{"formula": "alpha-Al2O3", "sg": "R-3c", "case": "C on Al's site next to Si on Al's site, charge +1, C3 symmetry", "xc": "RPBE at r2SCAN's lattice", "mean distance from C to 3 O neighbours (for the defect's C) [Å]": 1.402, "mean distance from Si to 3 O neighbours (for the defect's Si) [Å]": 1.767}